Computed values

tetragonal AgAlSnS<sub>4</sub> (I-4, No. 82) by DSH → theoretical electronic band gap 3.37 eV
Y4CSeS2 (P2/m) by MS-PBEl → theoretical electronic band gap 0.00 eV
monoclinic ordered GaTe<sub>0.25</sub>Se<sub>0.75</sub> (Pm, No. 6) by HSE06+D3(BJ) → theoretical electronic band gap 1.08 eV
zircon-type YVO<sub>4</sub> by GW (G0W0@r2SCAN) → theoretical electronic band gap 5.11 eV [observed: band gap = 3.7 eV (host lattice of activated phosphor)]
tetragonal Li<sub>4</sub>OCl<sub>2</sub> (I4/mmm, No. 139) by PBEsol+D3(BJ) → theoretical electronic band gap 4.90 eV
triclinic Zn<sub>4</sub>SeS<sub>3</sub>Br<sub>4</sub> (P1, No. 1) by HSE06 → theoretical electronic band gap 3.11 eV
LuLaO2 (R-3m) by HSE06 → theoretical electronic band gap 0.00 eV
InGaTe2 (P3m1), +2.4% biaxial strain in the (0001) plane, other dimensions held by HSE06+D3(BJ) → theoretical electronic band gap 0.50 eV
orthorhombic K<sub>2</sub>PdSe<sub>2</sub> (Cmc2<sub>1</sub>, No. 36) by DD-RSH-CAM → theoretical electronic band gap 2.61 eV
hexagonal Hf<sub>4</sub>AlB<sub>2</sub>Te (P-6m2, No. 187), cell parameters taken from Hf<sub>4</sub>AlC<sub>2</sub>Te by AM05 → theoretical electronic band gap 0.00 eV
Lu3Se2SF3 (R32) by DSH+SOC → theoretical electronic band gap 2.96 eV
rock-salt GaN, -3% isotropic strain within the (111) plane by r²SCAN → theoretical electronic band gap 1.35 eV [observed: unstrained GaN (phase not stated): band gap = 3.4 eV (direct, approximate)]